NH3-aided reaction of Si(NH2)3-N(SiH3)2 (SiN cluster model) with liquid water to break the Si-N bond, 3 extra explicit H2O, [etchant] = 1 M, associative pathway / r²SCAN-D4/SMD//B3LYP-D4 (remark: this method missed its lab check; the change with temperature is unreliable; ωB97M-V's Si-N barriers are far below those from measured etch rates) / log10 of the Eyring rate per bond in s⁻¹ (80 °C, 1 mol/L of etchant): 3.2
cleavage of the C2H3–O bond in gas-phase CH2CHO, parent molecule: vinoxy radical / CCSD(T)//ωB97X-D3(BJ) (remark: not checked against measurements) / bond dissociation energy at 0 K: 5.37 eV
a-HfO2 (6.7 OH/nm²), surface O atom (bonded to H and Hf, and to Al of the adsorbate; donating an H bond to O; 0.1 Å below the adsorbate-free surface's top heavy atom) beside the adsorbed product of the step O-H* + AlEt3 → O-AlEt2* + C2H6, adsorbed at an areal density of 0.84/nm² / r²SCAN ΔSCF on r²SCAN+rVV10 geometries (remark: its lab check passed, but had no case like this; one small patch, and a learned potential made the glass; the product may have lower forms) / core-level O 1s binding energy (from the vacuum level of the adsorbate-free surface, calibrated to one measured line): 536.11 eV / core-level O 1s binding-energy shift (relative to the substrate's own line): 1.76 eV / initial-state part of the O 1s shift (relative to the substrate's own line): 0.50 eV / final-state (screening) part of the O 1s shift (relative to the substrate's own line): 1.26 eV
gaseous WCl4 / PBE0-D3(BJ)//ωB97X-D3(BJ) (remark: the singlet is spin-contaminated, so the true gap may be twice this; strong spin-orbit coupling is left out) / energy of the singlet relative to the triplet: 33.1 kJ/mol
amorphous oxide with a metal composition of In:Ga:Zn = 1:1:2, In atom (bonded to 4 O at 1.99 to 2.11 Å), non-defective cell, melt-quench realization 1 / LAK on r²SCAN geometries (remark: such values missed their lab check, which had only other elements; a learned potential made the glass) / quadrupole coupling C_Q of ¹¹⁵In: -332 MHz
unsaturated As bond with As, Ga and In back-bonds, one each, near the interface of Al2O3 on As-terminated In0.5Ga0.5As(001), 1.3 Å into the In0.5Ga0.5As from interface 1, the upper As-terminated (001) face of In0.5Ga0.5As against Al2O3, total charge 0, reaction: As-H + H2O → As-OH + H2 / r²SCAN + transition-state theory with a kT/h prefactor (remark: one path at one site in one model; an end point may not be fully relaxed; more than one step, with one saddle converged; the path dips below its end; not checked against measurements) / log10 of the zero-point-corrected reverse rate per second (at 125 °C): -1.5 / log10 of the zero-point-corrected reverse rate per second (at 400 °C): 4.6
SiF3I/C54-TiSi2(111) (Si-terminated) / rev-vdW-DF2 (remark: this method missed its lab check) / adsorption energy (negative if bound): -0.32 eV / formation energy (against HF(g), SiH4(g), HI(g) and H2(g)): -4.75 eV
diamond cubic elemental silicon, O-Al pair (O_i–Al_Si), lowest formation energy configuration for each q / HSE06 / transition level above the valence band top at a hydrostatic volume change of -1.5% (+1/-1): 0.291 eV / transition level above the valence band top at a hydrostatic volume change of +1.5% (+1/-1): 0.220 eV / transition level above the valence band top at -1% strain under uniaxial stress along [110] in the most favourable orientation (+1/-1): 0.265 eV
α-cristobalite SiO2(101) with single silanols (one OH per surface Si) at 4.9 per nm², reaction O-WCl4* + AlMe3 → O-WMeCl3* + AlMe2Cl (ligand swap with a co-reactant; following O-H* + WCl5 → O-WCl4* + HCl; the grafted W is bonded to one O and one OH of the surface), in-plane supercell area 1.63 nm² / HSE06-D3(BJ)//r²SCAN+rVV10 (remark: not checked against measurements) / activation barrier (from the adsorbed state): -0.01 eV / transition-state energy (relative to the separated reactants): -1.21 eV / reverse barrier (from the adsorbed products): 0.88 eV / overall barrier (largest rise from any state to a later one, desorption included): 1.30 eV
homogeneous gas reaction in which TaI5 and BH3 swap ligands to yield TaHI4 and BH2I / collision-limit rate theory on ωB97M-V//ωB97X-D3(BJ) (remark: not checked against measurements; no saddle was found, and the real rate may be far lower; one step's saddle wasn't found in DFT) / log10 of an upper bound on the rate constant in cm³ molecule⁻¹ s⁻¹ (100 °C, high-pressure limit): -10.3 / log10 of an upper bound on the rate constant in cm³ molecule⁻¹ s⁻¹ (200 °C, high-pressure limit): -9.8 / log10 of an upper bound on the rate constant in cm³ molecule⁻¹ s⁻¹ (300 °C, high-pressure limit): -9.6 / log10 of an upper bound on the rate constant in cm³ molecule⁻¹ s⁻¹ (400 °C, high-pressure limit): -9.4
anti-aligned PtS2 bilayer in the AbC AcB registry, at 1 GPa vertical pressure, sites listed from the bottom up, capitals for anions / r²SCAN+rVV10 (remark: not checked against measurements) / interlayer spacing between the facing atomic planes: 2.785 Å / electrostatic potential step (vacuum above minus below): 117.7 mV / interlayer shear mode of rigid layers: 22.3 cm-1 / interlayer breathing mode of rigid layers: 35.3 cm-1 / mean electrostatic potential at the upper layer's atoms minus the lower's: 110.0 mV / electron transfer from the lower layer to the upper: -4.31 ×10¹² cm⁻²
Al2O3/SiO2 on Si(001), Si atom (bonded to 2 O at 1.62 to 1.64 Å and 2 Si at 2.34 to 2.39 Å; 0.5 Å into the Si from the Si/SiO2 interface at the channel's upper face) in a stack / PBEsol ΔSCF on HSE06 geometries (remark: atoms' shifts narrowly missed their lab check; one small model of the interface; the frozen core made Si's shifts 12% too large in test molecules) / core-level Si 2p binding-energy shift (relative to the mean line inside the Si): 1.60 eV / initial-state part of the Si 2p shift (relative to the mean line inside the Si): 0.97 eV / final-state (screening) part of the Si 2p shift (relative to the mean line inside the Si): 0.63 eV
InP(110) slab, initially bare, with Cl surface coverage of 16.3 atoms per square nanometre, 1.47 nm² slab cell / r²SCAN+rVV10 (remark: a rebuilt layer, which a real surface needn't reach; from a provisional projection) / mean ICOHP of the intact back bonds to P before the modification (surface In bonded to 1 Cl of the added atoms): -4.35 eV / mean ICOHP of the intact back bonds to P after the modification (surface In bonded to 1 Cl of the added atoms): -4.64 eV
gaseous ScCp2⁻, triplet, anion of: bis(cyclopentadienyl)scandium / ωB97X-D3(BJ) (remark: a ground state's spin is unsure; more diffuse functions might bind the anion more; the ion is at best metastable) / Hirshfeld charge on the Sc atom: -0.07 e / Hirshfeld charge on each cyclopentadienyl ligand: -0.46 e / Hirshfeld spin population on the Sc atom: 1.44 / Hirshfeld spin population on each cyclopentadienyl ligand: 0.28
hexagonal La2O3 (P-3m1), interstitial O, charge +1, spin 1/2, about Ci symmetry, nucleus: La with 7 O at 2.37 to 2.75 Å, 4.11 Å from the atom with the most spin, mean of 2 alike / DD-PBE0 on HSE06 geometries (remark: this charge is never the stable one) / net spin on the atom (in its Voronoi cell): 0.000 electrons
0.25 ML O(fcc)/Ir(111)-(2×2), C atom (bonded to H, 2 C and Mg, and to Ir of the surface) of intact adsorbed MgCp2, adsorbed at an areal density of 0.98/nm² / RPBE ΔSCF on r²SCAN+rVV10 geometries (remark: not checked against measurements; partly dissociated, with a bond stretched by over 18%) / core-level C 1s binding-energy shift (relative to C bonded to H, 2 C and Mg in gaseous MgCp2, after adding the adsorbate-free surface's work function): -0.41 eV
the gas-phase dissociative electron attachment e⁻ + MoCp(allyl) → Mo(allyl) + Cp⁻ / ωB97M-V//ωB97X-D3(BJ) (remark: not checked against measurements; a ground state's spin is unsure) / thermochemical threshold energy at 0 K: 2.58 eV
the second transition state in the aqueous oxidation of the Ge-Ge bond of Ge(GeH3)F2-GeH3 (a cluster model of germanium) by H2O2, 3 further explicit waters, etchant at 1 mol/L, multistep oxidation; at this point: Ge-O forms, Ge-Ge breaks and O-O breaks / ωB97M-V/SMD//B3LYP-D4 / Ge-Ge Wiberg bond order (bond to the leaving group): 0.71 / intrinsic atomic orbital charge on the central Ge: 1.07 e / intrinsic atomic orbital charge on the leaving Ge: 0.31 e
AlH2(Me-amd) on Al/Rh-terminated RhAl(110), Me-amd: N,N'-dimethylacetamidinate / rev-vdW-DF2 (remark: this method missed its lab check on binding energies) / harmonic free energy of adsorption at 10 Pa (200 °C): -2.06 eV / harmonic free energy of adsorption at 10 Pa (300 °C): -1.79 eV / harmonic free energy of adsorption at 10 Pa (400 °C): -1.52 eV
the gas-phase reaction HF + cyclo[NHSiH2NHSiH2] → NH2SiH2NHSiH2F, second reactant: a molecular model of a silazane ring of two Si; surface modeled: silicon nitride / ωB97X-D3(BJ) / H-F distance (broken bond, in the product): 4.10 Å / H-F Mayer bond order (broken bond, in the product): 0.00 / H-N distance (new bond in the product): 1.01 Å / H-N Mayer bond order (new bond in the product): 0.95 / Si-F distance (new bond in the product): 1.61 Å / Si-F Mayer bond order (new bond in the product): 1.06
cubic zinc-blende GaN with 41.7% of the cations substituted by Lu, zero external stress, random alloy modelled by one Ga28Lu20N48 SQS / r²SCAN+rVV10 (remark: not checked against measurements) / energy relative to the wurtzite phase: 74.4 meV per formula unit
amorphous form of Ga2O3, O atom (neighbours Ga at 1.86 Å (which has 3 O), Ga at 1.88 Å (5 O), Ga at 1.91 Å (4 O); 2.6 Å from the defect) at an O vacancy holding one H (charge 0; as H on metal; the missing O was bonded to 3 Ga; nearest metals Ga at 1.9 Å, Ga at 2.0 Å, Ga at 3.0 Å, Ga at 3.0 Å and Ga at 3.0 Å) / r²SCAN (remark: a learned potential made the glass; this form is never the stable one in HSE06) / net s spin on the atom (in its PAW sphere): 0.011 electrons / net p spin on the atom (in its PAW sphere): 0.055 electrons
Ga vacancy with added 3 H near the interface of amorphous Al2O3 on amorphous InGa3Zn2O8, depth in a-InGa3Zn2O8 = 2.2 Å, relative to interface 1 / HISS (remark: one site in one model; shallow levels aren't counted; includes a wider rearrangement of the stack) / stable charge with the Fermi level at the VBM of amorphous InGa3Zn2O8: 3 e / stable charge with the Fermi level at the CBM of amorphous InGa3Zn2O8: 0.00 e
bare Mo(110), reaction MoOF4 → MoF4* + O* at a full inhibitor layer of aniline (bound by aniline → C6H6N* + ½ H2; 2.6 per nm²), 1.54 nm² cell / optB88-vdW//r²SCAN+rVV10 (remark: not checked against measurements; an unconfirmed saddle) / transition-state energy (relative to the separated reactants): -0.44 eV / shift of the transition-state energy by the inhibitor (inhibited less uninhibited surface, each at its best site): 3.12 eV
amorphous Al2O3 with 7.2 OH per nm², reaction O-H* + MoCl5 → O-MoCl4* + HCl at a full inhibitor layer of benzenethiol (bound by PhSH + OH* → C6H5S* + H2O; 2.7 per nm²), 1.11 nm² cell / rev-vdW-DF2//r²SCAN+rVV10 (remark: not checked against measurements; one patch of a glass that a learned potential made; the separated products may be too high; the slab has a lower form) / reaction energy (from the separated reactants to the separated products): -0.75 eV
lone copper adatom at a B step on Cu(111) whose edge has titanium in every second site / PBEsol (remark: the same calculation in r2SCAN+rVV10 missed its lab check on barriers; the added element's arrangement is assumed) / hopping barrier on the upper terrace: 0.057 eV / hopping barrier along the step's foot: 0.667 eV / barrier for descending the step by a hop, from its upper edge: 0.486 eV / Ehrlich-Schwoebel barrier by a hop (descent saddle less terrace saddle): 0.229 eV / barrier for descending the step by exchange, from its upper edge: 0.039 eV / Ehrlich-Schwoebel barrier by exchange (descent saddle less terrace saddle): -0.218 eV
the reaction CH3NC(C)O* → CH3NCO* + C* on Ru(10-11) / r²SCAN+rVV10//rev-vdW-DF2 (remark: the same calculation in rev-vdW-DF2 missed its lab check) / activation barrier from the adsorbed reactant: 0.62 eV
gas-phase dissociation HfMeCl → HfMe + Cl / B2GP-PLYP-D3(BJ)//ωB97X-D3(BJ) (remark: not checked against measurements) / bond dissociation energy at 0 K: 5.21 eV
NiF3 (R-3) / optB88-vdW//rev-vdW-DF2 (remark: not checked against measurements; open d shells are described poorly without a U) / harmonic enthalpy of formation at 298 K (from solid Ni and F2 gas at 1 bar): -1.744 eV/atom
CH3CNCH3 adsorbed on Si-terminated MnP-type RhSi(011) (axes b < a < c) / RPBE//rev-vdW-DF2 (remark: the same calculation in rev-vdW-DF2 missed its lab check) / formation energy (against CH4(g), NH3(g) and H2(g)): 3.50 eV
wurtzite gallium(III) nitride, La incorporated on the Ga sublattice (La_Ga), neutral charge state, defect density 1×10²⁰ cm⁻³ / r²SCAN + T-matrix and Boltzmann transport (remark: this method missed its lab check) / mean phonon-defect scattering rate from the force-constant change alone (1 THz): 0.29 ns⁻¹ / mean phonon-defect scattering rate from the force-constant change alone (1.5 THz): 1.7 ns⁻¹ / mean phonon-defect scattering rate from the force-constant change alone (2 THz): 7.5 ns⁻¹ / mean phonon-defect scattering rate from the force-constant change alone (3 THz): 140 ns⁻¹ / mean phonon-defect scattering rate from the force-constant change alone (4 THz): 86 ns⁻¹ / mean phonon-defect scattering rate from the force-constant change alone (6 THz): 36 ns⁻¹
amorphous oxide with a metal composition of In:Ga:Zn = 1:3:2, O atom (bonded to 2 Ga and 1 Zn; 3.15 Å from the defect) at an O vacancy holding one H (charge +1; as H on metal; the missing O was bonded to 3 Ga; nearest metals Ga at 1.7 Å, Ga at 2.0 Å, Ga at 2.2 Å, Ga at 3.5 Å and Ga at 3.5 Å) / HSE06 on r²SCAN geometries (remark: such values missed their lab check; a learned potential made the glass) / quadrupole coupling C_Q of ¹⁷O: 5.77 MHz